DFT-PBE run on KLi2Bi (Fm-3m) finished: formation enthalpy = -0.43 eV/atom
DFT (r2SCAN) run on beryllium difluoride (BeF2) (I213) finished: formation enthalpy = -3.43 eV/atom [experiment: BeF2 (quartz type, P3121): formation enthalpy = -1026.8 kJ/mol (298 K)]
DFT-PBE run on potassium hexafluoroiodate(V) (KIF6) (Fm-3m) finished: formation enthalpy = -1.95 eV/atom
DFT (r2SCAN) run on LiBa3CoVO8 (P3m1) finished: formation enthalpy = -2.58 eV/atom
DFT (r2SCAN) run on EuHfIr2Pt4 (I4/mmm) finished: formation enthalpy = -0.69 eV/atom
DFT-PBE run on CdSeO3 (Pnma) finished: formation enthalpy = -0.98 eV/atom [experiment: CdSeO3 (phase not stated): formation enthalpy = -137.5 kcal/mol (298 K)]
r2SCAN+D4 run on C4O2S4 (P21/c) finished: formation enthalpy = -0.14 eV/atom
DFT-PBE run on MnVO4 (P-1) finished: formation enthalpy = -2.01 eV/atom
r2SCAN+rVV10 run on Hf5Si3B (P63/mcm) finished: formation enthalpy = -0.83 eV/atom
PBE+U run on LiFe4CrO8 (C2/m) finished: formation enthalpy = -1.87 eV/atom
r2SCAN+D3 run on La3BiO4Cl4 (P4mm) finished: formation enthalpy = -3.04 eV/atom
DFT (r2SCAN) run on ScTaPt2Sn2 (I-42d) finished: formation enthalpy = -0.93 eV/atom
DFT-PBE run on CaMg2Pt (Cmcm) finished: formation enthalpy = -0.65 eV/atom
hybrid DFT (HSE06) run on sodium hyperoxide (NaO2) (Pnnm) finished: formation enthalpy = -0.77 eV/atom [experiment: NaO2 (Fm-3m): formation enthalpy = -260.2 kJ/mol (298 K)]
PBE+U run on Li2MnF4 (C2/m) finished: formation enthalpy = -3.09 eV/atom
DFT (r2SCAN) run on ordered Hf0.5Zr0.5Al2 (P-3m1) finished: formation enthalpy = -0.56 eV/atom
DFT-PBE run on Zr3Si7C7N3 (P3m1) finished: formation enthalpy = -0.55 eV/atom
DFT-PBE run on NpOsPt (Cm) finished: formation enthalpy = -0.27 eV/atom
DFT (r2SCAN) run on LuTaN2 (Fm-3m) finished: formation enthalpy = -0.57 eV/atom
r2SCAN+U run on RbMnO2 (C2/c) finished: formation enthalpy = -1.84 eV/atom
r2SCAN+U run on Mn2AlOsO6 (P21/c) finished: formation enthalpy = -2.08 eV/atom
DFT-PBE run on AsP (P213) finished: formation enthalpy = 0.07 eV/atom
r2SCAN+rVV10 run on Li2HgSe2 (P3m1) finished: formation enthalpy = -0.91 eV/atom
DFT (r2SCAN) run on LaPaO4 (I41/amd) finished: formation enthalpy = -3.95 eV/atom